First-principles data

crystal & symmetry & case & theory & remark & magnetic moment per atom [Bohr magnetons per atom] & experimental value \\
\hline
VSnO$_2$(11$\bar{2}$0) surface & R$\bar{3}$m, no. 166 & d$_{slab}$ = 6.1 Å & DFT (r2SCAN) & doubtful: the cells may be in different spin or electronic states, so their differences needn't come from the stated change & 0.2 & - \\
Sc$_5$TiIn$_6$(001) surface & Immm, no. 71 & d$_{slab}$ = 6.6 Å & HISS & - & 0.2 & - \\
NdNiSb2 & P4/nmm & - & PBEsol+U & - & 0.9 & - \\
Co$_3$AgCu$_3$(11$\bar{2}$0) surface & R3m, no. 160 & d$_{slab}$ = 6.4 Å & DFT (LDA) & - & 0.7 & - \\
half-Heusler MnPtSn & - & - & r2SCAN+rVV10 & - & 1.3 & saturation moment per atom 1.17 μB (C1b) \\
Pt$_2$Ni$_3$ & Pm, no. 6 & - & DFT (r2SCAN) & - & 0.6 & - \\
Ti$_2$Pt$_3$Zn(100) surface & C2/m, no. 12 & d$_{slab}$ = 4.1 Å & DFT-PBEsol & - & 0.0 & - \\
Fe$_2$Co$_5$Ni$_5$ & C2/m, no. 12 & - & DFT (r2SCAN) & - & 1.5 & - \\
YbFe4Ge2 & P42/mnm & - & BEEF-vdW & 4f moments left out & 0.7 & - \\
RuCo$_2$GeSi$_2$(110) surface & P4mm, no. 99 & d$_{slab}$ = 6.1 Å & hybrid DFT (HSE06) & - & 0.3 & - \\
FeN$_4$ (iron tetranitride) & P$\bar{1}$, no. 2 & (110) face, d$_{slab}$ = 5.3 Å & DFT-PBEsol & - & 0.0 & - \\
Y2MnAsO8 & I-4m2 & (100) surface, 3.5 Å film & r2SCAN+rVV10 & - & 0.2 & - \\
Pt2NiAg & P4/mmm & - & DFT (r2SCAN) & - & 0.4 & - \\
ZrFeH & Pmma, no. 51 & - & DFT (r2SCAN) & - & 0.4 & - \\
ZrTaNbMoS8 & Pmm2 & - & SCAN+rVV10 & doubtful: a missing or small moment may come from starting with too little spin, or none & 0.0 & - \\
Mn2Ga2Si & P-3m1 & (0001) surface, 10.0 Å film & r2SCAN+rVV10 & - & 1.0 & - \\
MnNi$_5$ & P$\bar{6}$2m, no. 189 & - & hybrid DFT (HSE06) & - & 1.3 & - \\
Fe2Rh8Zn2Sn3Pb & I4/mmm & - & BEEF-vdW & - & 0.5 & - \\
Tl$_2$ReCl$_6$(111) surface & Fm$\bar{3}$m, no. 225 & d$_{slab}$ = 22.5 Å & DFT-PBEsol & not the ground state & 0.3 & - \\
Fe$_2$PtAu & P4/mmm, no. 123 & - & PBEsol+SOC & - & 1.5 & - \\
Ti$_3$CrN$_4$ & R$\bar{3}$m, no. 166 & - & DFT (r2SCAN) & - & 0.3 & - \\
Cs$_2$AuMnBr$_6$ & I4/mmm, no. 139 & - & hybrid DFT (HSE06) & - & 0.4 & - \\
Rh$_2$NiAl(110) surface & Fm$\bar{3}$m, no. 225 & d$_{slab}$ = 10.4 Å & DFT (LDA) & - & 0.3 & - \\
Ba$_2$MoWO$_6$ & Fm$\bar{3}$m, no. 225 & - & LAK & - & 0.2 & - \\